Computed values

Within harmonic transition-state theory on RPBE//rev-vdW-DF2, the reaction Mo((CH3)3CN)2(N(CH3)2)2* → Mo((CH3)3CN)2(CH3NCH2)(N(CH3)2)* + H* on Mo(110) precovered with 4.6 NH per nm² (1.75 nm² surface supercell) (remark: may be too fast, as any rise to the separated fragments isn't counted) is found to have a log10 of the reaction probability per collision from the gas (300 °C, if the layer doesn't block it) of -23.3.
the reaction Al(CH3)3* → Al(CH3)2* + CH3* on Al-terminated θ-CuAl2(001) precovered with 2.2 hfac per nm² (1.83 nm² cell, hfac: hexafluoroacetylacetonate) was studied in harmonic transition-state theory on optB88-vdW//rev-vdW-DF2 (remark: the same calculation in rev-vdW-DF2 missed its lab check on clean surfaces' barriers; the surface itself rearranges; counts from the reactant's rearranged layer; the search may have missed a lower arrangement of the layer; may be too fast, as any rise to the separated fragments isn't counted), where its log10 of the reaction probability per collision from the gas (300 °C, if the layer doesn't block it) equals -5.4.
H abstraction from adsorbed SiH3OC(CH3)(CHC(CH3)(O)), giving SiH2OC(CH3)(CHC(CH3)(O))* + H*, on Ir(111) was studied in harmonic transition-state theory on RPBE//rev-vdW-DF2 (remark: the barrier may be far too high, as the path may not begin at the reactant's lowest pose; it probably has a faster way to split; no saddle was found on the path; further bonds break past the saddle), where its log10 of the reaction probability per collision from the gas (300 °C) equals -9.8.
the reaction AlI* → Al* + I* on Al/Ni-terminated NiAl(110) precovered with 3.2 I per nm² (0.94 nm² surface supercell) was studied in harmonic transition-state theory on RPBE//rev-vdW-DF2 (remark: the barrier may be too high, as the path starts above the reactants' lowest state; any barrier to entering the layer is left out; an earlier saddle may be higher), where its log10 of the reaction probability per collision from the gas (300 °C, if the layer doesn't block it) equals -0.9.
I atom transfer from adsorbed MoO2I2 to the Si-terminated (112) surface of tetragonal MoSi2, leaving MoO2I* was studied in harmonic transition-state theory on rev-vdW-DF2 (remark: this method missed its lab check on barriers; the barrier may be too low, as DFT didn't follow the whole path), where its log10 of the reaction probability per collision from the gas (300 °C) equals 0.0.
Within harmonic transition-state theory on RPBE//rev-vdW-DF2, the reaction Ru(dmbd)(CO)3* → Ru(CO)3* + dmbd* on Ru(0001) precovered with 7.5 NH per nm² (1.59 nm² cell, dmbd: 2,3-dimethylbutadiene) (remark: a lower path may have been missed; only an estimate, as no saddle converged; may be too fast, as any rise to the separated fragments isn't counted) is found to have a log10 of the reaction probability per collision from the gas (300 °C, if the layer doesn't block it) of -14.0.
O-precovered Rh(111) (9.9 × 10¹⁴ O cm⁻²): O2* → 2 O* (1.01 nm² surface supercell) was studied in harmonic transition-state theory on rev-vdW-DF2 (remark: this method missed its lab check on clean surfaces' barriers; the layer rearranges into a higher form than its reference, and a lower one may exist; the search may have missed a lower arrangement of the layer; any barrier to entering the layer is left out), where its log10 of the reaction probability per collision from the gas (300 °C, if the layer doesn't block it) equals -5.7.